Calculated properties

## amorphous InGaZnO4 quenched at 270 K/ps, In atom (neighbours O at 2.06, 2.19, 2.27, 2.38 and 2.54 Å; H at 1.75 Å; nearest metal Zn at 3.09 Å; 1.75 Å from the defect) at interstitial H (charge -1; as H on metal; nearest metals In at 1.8 Å, Zn at 2.0 Å, Zn at 2.5 Å, Ga at 3.2 Å and Zn at 3.2 Å)
LAK ΔSCF on r2SCAN geometries results
remark: not checked against measurements; a learned potential made the glass; usually not the lowest form at this charge; includes a lasting rearrangement of the glass; without the cell's charged background, about 0.2 eV higher per unit of positive charge
XPS chemical shift ΔEb of the In 3d level relative to its mean in the defect-free film: -0.03 eV

## amorphous In-Ga-Zn oxide (In:Ga:Zn = 4:1:1), In atom (with a share of the trapped electrons; neighbours O at 2.12, 2.14, 2.23 and 2.33 Å; nearest metal Zn at 2.57 Å; 2.33 Å from the defect) at interstitial H (charge -1; as a hydroxyl; nearest metals In at 2.3 Å, Zn at 2.4 Å, In at 2.6 Å, In at 2.7 Å and In at 3.4 Å)
HSE06 ΔSCF on r2SCAN geometries results
remark: not checked against measurements; a learned potential made the glass; it may ionize in a larger cell; metals trap two of the electrons, and in HSE06 such forms are almost never as stable as charge +1; includes a lasting rearrangement of the glass; without the cell's charged background, about 0.2 eV higher per unit of positive charge
XPS chemical shift ΔEb of the In 3d level relative to its mean in the defect-free film: -0.86 eV

## amorphous In-Ga-Zn oxide (In:Ga:Zn = 1:1:2), In atom (neighbours O at 2.04, 2.09, 2.14, 2.22 and 2.27 Å; nearest metal Ga at 2.99 Å; 2.83 Å from the defect) at interstitial H (charge +1; as a hydroxyl; nearest metals In at 2.5 Å, In at 2.6 Å, Zn at 2.7 Å, In at 2.8 Å and Zn at 2.8 Å)
LAK ΔSCF on r2SCAN geometries results
remark: not checked against measurements; a learned potential made the glass; without the cell's charged background, about 0.2 eV higher per unit of positive charge
XPS chemical shift ΔEb of the In 3d level relative to its mean in the defect-free film: 0.26 eV

## non-crystalline In–Ga–Zn oxide with [In]:[Ga]:[Zn] = 1:2:1, In atom (with a share of the trapped electrons; neighbours O at 2.15, 2.15 and 2.15 Å; nearest metal Ga at 2.67 Å; 2.5 Å from the defect) at interstitial H (charge -1; as a hydroxyl; nearest metals Ga at 2.4 Å, In at 2.5 Å, Ga at 3.0 Å, In at 3.3 Å and Ga at 3.3 Å)
r2SCAN ΔSCF results
remark: not checked against measurements; a learned potential made the glass; metals trap two of the electrons, and in HSE06 such forms are almost never as stable as charge +1; includes a lasting rearrangement of the glass; without the cell's charged background, about 0.2 eV higher per unit of positive charge
XPS chemical shift ΔEb of the In 3d level relative to its mean in the defect-free film: -0.06 eV

## amorphous In-Ga oxide (In:Ga = 2:1), In atom (neighbours O at 2.09, 2.13, 2.15 and 2.15 Å; H at 1.83 Å; nearest metal Ga at 3.25 Å; 1.83 Å from the defect) at an O vacancy holding one H (charge +1; as H on metal; the missing O was bonded to 2 In and 1 Ga; nearest metals Ga at 1.9 Å, In at 2.0 Å, In at 2.1 Å, Ga at 3.4 Å and In at 3.6 Å)
HSE06 ΔSCF on r2SCAN geometries results
remark: not checked against measurements; a learned potential made the glass; without the cell's charged background, about 0.2 eV higher per unit of positive charge
XPS chemical shift ΔEb of the In 3d level relative to its mean in the defect-free film: 0.10 eV

## non-crystalline In–Ga–Zn oxide with [In]:[Ga]:[Zn] = 2:1:3, In atom (with a share of the trapped electrons; neighbours O at 2.15, 2.31, 2.35 and 2.40 Å; nearest metal Zn at 2.76 Å; 4.5 Å from the defect) at interstitial H (charge -1; as a hydroxyl; nearest metals Zn at 2.4 Å, Zn at 2.6 Å, In at 2.7 Å, In at 2.7 Å and Zn at 2.8 Å)
LAK ΔSCF on r2SCAN geometries results
remark: not checked against measurements; a learned potential made the glass; it may ionize in a larger cell; metals trap two of the electrons, and in HSE06 such forms are almost never as stable as charge +1; includes a lasting rearrangement of the glass; without the cell's charged background, about 0.2 eV higher per unit of positive charge
XPS chemical shift ΔEb of the In 3d level relative to its mean in the defect-free film: -0.62 eV

## non-crystalline In–Ga–Zn oxide with [In]:[Ga]:[Zn] = 3:1:2, In atom (with a share of the trapped electrons; neighbours O at 2.05, 2.08, 2.27, 2.33 and 2.59 Å; nearest metal In at 2.82 Å; 3.59 Å from the defect) at interstitial H (charge -1; as a hydroxyl; nearest metals Zn at 2.2 Å, In at 2.5 Å, In at 2.7 Å, Ga at 3.3 Å and Ga at 3.3 Å)
r2SCAN ΔSCF results
remark: not checked against measurements; a learned potential made the glass; the structure isn't a minimum in HSE06; it may ionize in a larger cell; metals trap two of the electrons, and in HSE06 such forms are almost never as stable as charge +1; includes a lasting rearrangement of the glass; without the cell's charged background, about 0.2 eV higher per unit of positive charge
XPS chemical shift ΔEb of the In 3d level relative to its mean in the defect-free film: -0.16 eV

## In-Ga-O in the amorphous phase (In:Ga at. ratio 1:1), In atom (with a share of the trapped electrons; neighbours O at 2.10, 2.16, 2.21 and 2.26 Å; nearest metal Ga at 2.53 Å; 4.94 Å from the defect) at interstitial H (charge -1; as a hydroxyl; nearest metals Ga at 2.6 Å, In at 2.6 Å, In at 2.6 Å, In at 2.7 Å and In at 3.2 Å)
HSE06 ΔSCF on r2SCAN geometries results
remark: not checked against measurements; a learned potential made the glass; it may ionize in a larger cell; metals trap two of the electrons, and in HSE06 such forms are almost never as stable as charge +1; without the cell's charged background, about 0.2 eV higher per unit of positive charge
XPS chemical shift ΔEb of the In 3d level relative to its mean in the defect-free film: -0.72 eV